First-principles data

Crystal & Space group & System & Method & Result \\
\hline
orthorhombic HfZrTa$_{2}$NbC$_{5}$ & No. 44 & biaxial ε$_{∥}$ = -3%, (001) plane & r2SCAN meta-GGA & electronic density of states near the Fermi level (within about 0.2 eV) 0.292 states/eV per atom; strain energy 45.17 meV/atom; direction-averaged in-plane stress σ$_{ip}$ (positive for tension) -21.42 GPa \\
tetragonal Y$_{2}$Co$_{4}$Si$_{3}$P & No. 99 & uniaxially strained by +1% along [110] & r2SCAN meta-GGA & electronic density of states near the Fermi level (within about 0.2 eV) 0.470 states/eV per atom; spin polarisation near the Fermi level 33.13 %; maximum local spin moment 0.677 Bohr magnetons; strain energy 1.057 meV/atom; σ$_{uniaxial}$ (tensile > 0) 2.143 GPa \\
tetragonal MnPt$_{4}$Ni$_{5}$ & No. 83 & - & r2SCAN meta-GGA & electronic density of states near the Fermi level (within about 0.2 eV) 0.924 states/eV per atom; spin polarisation near the Fermi level -56.25 %; maximum local spin moment 3.843 Bohr magnetons \\
TiRuRhIn & F-43m & - & r2SCAN meta-GGA & electronic density of states near the Fermi level (within about 0.2 eV) 0.138 states/eV per atom; Hill-averaged shear modulus G$_{H}$ 98.34 GPa; Young's modulus E in the Hill approximation 254.4 GPa; C$_{11}$ 328.2 GPa; C$_{12}$ 143.6 GPa; C$_{44}$ 102.6 GPa \\
tetragonal Y$_{2}$CoPdC & No. 123 & - & DFT-LDA & electronic density of states near the Fermi level (within about 0.2 eV) 0.482 states/eV per atom \\
tetragonal Ta$_{2}$Ni$_{2}$Al & No. 127 & - & TASK & electronic density of states near the Fermi level (within about 0.2 eV) 0.501 states/eV per atom \\
tetragonal Ca$_{2}$MgAg$_{4}$Zn$_{3}$ & No. 115 & - & PBEsol+D3(BJ) & electronic density of states near the Fermi level (within about 0.2 eV) 0.435 states/eV per atom \\
orthorhombic CaIrGaSn & No. 36 & - & DFT (PBEsol) & electronic density of states near the Fermi level (within about 0.2 eV) 0.476 states/eV per atom; Hill-averaged shear modulus G$_{H}$ 39.64 GPa; Young's modulus E in the Hill approximation 102.2 GPa; VRH Poisson's ratio 0.288; polycrystalline longitudinal elastic wave velocity v$_{l}$ 3.923 km/s; transverse sound velocity v$_{t}$ of the polycrystalline aggregate 2.139 km/s \\
tetragonal TiPt$_{6}$Sn & No. 123 & - & r2SCAN meta-GGA & electronic density of states near the Fermi level (within about 0.2 eV) 0.308 states/eV per atom; Hill-averaged shear modulus G$_{H}$ 80.38 GPa; Young's modulus E in the Hill approximation 216.4 GPa; C$_{11}$ 325.9 GPa; C$_{12}$ 195.9 GPa; C$_{13}$ 189.0 GPa \\
tetragonal LaGaO & No. 129 & - & HSE06 hybrid DFT & electronic density of states near the Fermi level (within about 0.2 eV) 0.407 states/eV per atom \\
MgNi2B2 & I4/mmm & - & HSE06 hybrid DFT & electronic density of states near the Fermi level (within about 0.2 eV) 0.419 states/eV per atom; Hill-averaged shear modulus G$_{H}$ 81.51 GPa; Young's modulus E in the Hill approximation 214.4 GPa; C$_{11}$ 254.7 GPa; C$_{12}$ 162.5 GPa; C$_{13}$ 150.7 GPa \\
orthorhombic YNi$_{2}$Zn & No. 51 & - & r2SCAN meta-GGA & electronic density of states near the Fermi level (within about 0.2 eV) 0.673 states/eV per atom \\
hexagonal Mo$_{2}$InC & No. 194 & - & DFT (PBEsol) & electronic density of states near the Fermi level (within about 0.2 eV) 0.629 states/eV per atom \\
hexagonal TiMoMgC & No. 186 & constrained to the TiMoInC lattice & mTASK & electronic density of states near the Fermi level (within about 0.2 eV) 0.608 states/eV per atom \\
tetragonal Sr$_{2}$TaO$_{4}$ & No. 139 & uniaxial ε_[100] = +3%, ε$_{⊥}$ = 0 & WC & electronic density of states near the Fermi level (within about 0.2 eV) 0.379 states/eV per atom \\
ε-Cu$_{3}$Sn & No. 59 & uniaxially strained by +2.4% along [010] & OFR2 & electronic density of states near the Fermi level (within about 0.2 eV) 0.265 states/eV per atom \\
tetragonal InSe & No. 139 & biaxial ε$_{∥}$ = -2%, (110) plane & r2SCAN meta-GGA & electronic density of states near the Fermi level (within about 0.2 eV) 0.045 states/eV per atom; strain energy 9.588 meV/atom; direction-averaged in-plane stress σ$_{ip}$ (positive for tension) -3.197 GPa \\
tetragonal CaIr$_{2}$Ga$_{2}$ & No. 127 & - & WC & electronic density of states near the Fermi level (within about 0.2 eV) 0.285 states/eV per atom \\
monoclinic Hf$_{2}$Mn & No. 12 & - & DFT (PBEsol) & electronic density of states near the Fermi level (within about 0.2 eV) 1.233 states/eV per atom; Hill-averaged shear modulus G$_{H}$ 38.24 GPa; Young's modulus E in the Hill approximation 104.8 GPa; VRH Poisson's ratio 0.370; polycrystalline longitudinal elastic wave velocity v$_{l}$ 3.777 km/s; transverse sound velocity v$_{t}$ of the polycrystalline aggregate 1.718 km/s \\
orthorhombic TaCo$_{2}$B$_{4}$ & No. 71 & - & HSE06 hybrid DFT & electronic density of states near the Fermi level (within about 0.2 eV) 0.193 states/eV per atom; Hill-averaged shear modulus G$_{H}$ 229.2 GPa; Young's modulus E in the Hill approximation 557.0 GPa; VRH Poisson's ratio 0.215; polycrystalline longitudinal elastic wave velocity v$_{l}$ 8.010 km/s; transverse sound velocity v$_{t}$ of the polycrystalline aggregate 4.827 km/s \\
tetragonal IrO$_{2}$ & No. 136 & applied [100]–[001] shear of +2.25% & mBEEF & electronic density of states near the Fermi level (within about 0.2 eV) 0.477 states/eV per atom; strain energy 2.099 meV/atom; shear stress component 2.837 GPa \\
orthorhombic TaWCo$_{6}$ & No. 25 & - & HSE06 hybrid DFT & electronic density of states near the Fermi level (within about 0.2 eV) 0.408 states/eV per atom; spin polarisation near the Fermi level -17.82 %; maximum local spin moment 1.565 Bohr magnetons \\
trigonal MoReGaC & No. 164 & constrained to the MoMnGaC lattice & rMGGAC & electronic density of states near the Fermi level (within about 0.2 eV) 0.735 states/eV per atom \\
Cd3NbAu4 & P4/mmm & on the lattice of Mg3NbAu4 & DFT-LDA & electronic density of states near the Fermi level (within about 0.2 eV) 0.399 states/eV per atom \\